low-density amorphous structure of InGaZnO<sub>4</sub> at 5.53 grams per cubic centimetre, In atom (bonded to 5 O at 2.08 to 2.17 Å), defect-free, quenched sample 1 by r2SCAN with semicore states (remark: such values missed their lab check, which had only other elements; a learned potential made the glass) → QCC C_Q for In-115 -198 MHz